When rhombohedral Rb₂Y₃BO₄N₂ (space group R-3m) is calculated with DFT (r2SCAN), the volume per atom is 16.1 Å³/atom.